First-principles data

Within HISS + transition-state theory with a kT/h prefactor, a Si dangling bond (backed by three O) near the interface of SiO2 on Si(001) (3.1 Å into the amorphous SiO2 from interface 1, total charge 0, reaction: Si• + H2O → Si-OH + H) (remark: one path at one site in one model; the bonds that change differ from those named; the released atom ends up bonded, not free; not checked against measurements) is found to have a zero-point-corrected log10 of the reverse reaction rate in s⁻¹ at 125 °C of -8.0 and a zero-point-corrected log10 of the reverse reaction rate in s⁻¹ at 400 °C of 0.8. the aqueous cleavage of the Ti-O bond of Ti(OH)F2-OTi(OH)3 (a cluster model of TiO2) by H3PO4 (3 further explicit waters, etchant at 1 mol/L, a path on which the metal first binds the new group) was studied in ωB97M-V/SMD//B3LYP-D4 (remark: this method missed its lab check; the metal has fewer neighbors than in many solids, so may react far more easily than its film; the metal may hold too few waters; ωB97M-V's barriers on metals are below measured ones; forms with a further bridge, which can be much lower, were left out), where its gas-phase ΔEel part of the activation Gibbs energy at 25 °C equals 120.8 kJ mol⁻¹, its continuum solvation term of the activation Gibbs energy ΔG‡ at 25 °C equals -59.6 kJ mol⁻¹, its zero-point vibrational energy (ZPVE) contribution to the Gibbs energy of activation at 25 °C equals -6.0 kJ mol⁻¹, its thermal enthalpy correction to ΔG‡ (excluding ZPE) at 25 °C equals -1.7 kJ mol⁻¹ and its entropy correction (-TΔS) to the Gibbs activation energy at 25 °C equals 1.9 kJ mol⁻¹. Within rev-vdW-DF2, the band of the antisymmetric N-C stretch of CH3 bonded to N (the higher in wavenumber of 2 such; one mode per cell) at the reacting site after the step O-H* + SiMe2(NMe2)2 → O-SiMe(NMe2)2* + CH4 on amorphous SiO2 with 4.1 OH per nm² (1.5 nm² cell) (remark: not checked against measurements; one small patch, and a learned potential made the glass; the product may have lower forms) is found to have an IR intensity per cell from the dynamic dipole normal to the surface of 9.4 km/mol. Within r2SCAN+rVV10, tetragonal (P42/nmc) Hf0.5Zr0.5O2:Ga,F with Ga at a cation-site fraction of 3.12% and F at an anion-site fraction of 1.56% (σ = 0, single SQS configuration, Zr16Hf15GaO63F) is found to have a ρ of 8.151 g/cm³ and an effective polar phonon wavenumber of 180 cm-1. Within LC-ωPBE-D3(BJ)/SMD//B3LYP-D4, the aqueous oxidation of the Ge-H bond of GeH3-H by H2O2 with HF (3 further explicit waters, etchant at 1 mol/L, its parts already together, one-step oxidation) (remark: this method missed its lab check; the change with temperature is unreliable; B3LYP-D4 and ωB97M-V disagree, so the saddle may be misplaced; ωB97M-V's barriers for Ge and SiGe are far above those from measured etch rates) is found to have a log10 of the Eyring rate constant per bond (s⁻¹) at 80 °C and 1 M preassociated etchant of -13.9. Within r²SCAN, Si at the coincidence interface of Ir(111) with Ti(0001) (one solute atom per 1.02 nm², matched at 16:13 surface cells, rotated by 13.9°, Ti strained by 2.7% and 2.7%) (remark: not checked against measurements; an idealized interface, with no sites tried inside the Ti; the interface's composition is only metastable; a lower structure may exist; the conductor would break within itself first) is found to have an E_seg^FS, solute from a bulk substitutional site in Ir to the Ir fracture surface (negative = binding) of -0.94 eV. Within transition-state theory on r2SCAN+rVV10, one NH3 molecule in amorphous TiSi2O6 (at one cell's bottleneck, in a ring of 1 Ti, 7 Si and 8 O atoms, centred 1.71 Å from the nearest atom of the undisturbed glass, closest contact H to O 1.98 Å) (remark: not checked against measurements; a learned potential made the glass; may hold only below about 10^-7 Pa; a lower path may be missing; uncertain by an order of magnitude or more; a real film may be far more permeable) is found to have a decimal logarithm of the permeability P (mol m⁻¹ s⁻¹ Pa⁻¹) of that simulation cell in the dilute-gas limit at 25 °C of -28.4. The phosphorus–boron complex (P_Si–B_Si) in hafnon (HfSiO4) (charge +1, spin 1/2, about Cs symmetry, nucleus: Hf with 8 O at 2.06 to 2.32 Å, 2.32 Å from the atom with the most spin) was studied in r2SCAN on HSE06 geometries (remark: the isotropic part lacks core polarization), where its Hf-177 isotropic HFCC equals -10.5 MHz and its dipolar ¹⁷⁷Hf hyperfine coupling constant T (A∥ = a_iso + 2T) equals -0.68 MHz. Within LC-ωPBE-D3(BJ)/SMD//B3LYP-D4, the aqueous-phase oxidation of Al(OH)2(H2O)-PH2 (a model cluster for AlP) with H2O2 at the Al-P bond (explicit solvation by 3 extra waters, 1 molar etchant, oxidation in more than one elementary step) (remark: this method missed its lab check; the change with temperature is unreliable; B3LYP-D4 and ωB97M-V disagree, so the saddle may be misplaced; the metal has fewer neighbors than in many solids, so may react far more easily than its film; the metal may hold too few waters; ωB97M-V's barriers on metals are below measured ones) is found to have a log10(k_Eyring/s⁻¹) per bond at 80 °C with 1 mol/L etchant of -1.5. initially bare 4H-SiC(11-20) after adsorption of 3.7 Br per nm² (1.07 nm² surface cell) was studied in r2SCAN+rVV10 (remark: this method missed its lab check on level shifts), where its change in the vacuum level from the unmodified surface, with potentials aligned deep in the slab equals 0.40 eV. Within HISS, amorphous indium hafnium zinc oxide (In:Hf:Zn = 3:1:2 in atomic ratio) with interstitial hydrogen (structure 4, 145 atoms per cell, EF = EC, μ = ½E(H2)) (remark: a learned potential made the glass; not checked against measurements; includes a lasting rearrangement of the glass) is found to have a formation energy at the energetically preferred site for a hydroxyl beside a pair of trapped electrons, net charge -1 of -0.24 eV. Within DD-PBE0 on HSE06 geometries, gallium-site ruthenium (Ru_Ga) in Ga1 P1 (charge -1, spin 1, about C3v symmetry, nucleus: P with 4 Ga at 2.36 to 2.38 Å, 5.98 Å from the atom with the most spin, mean of 3 alike) (remark: the ground state is unsure; the isotropic part lacks core polarization) is found to have an isotropic hfcc a(³¹P) of 15.3 MHz and a dipolar ³¹P hyperfine coupling T (A∥ = A_iso + 2T) of 1.24 MHz.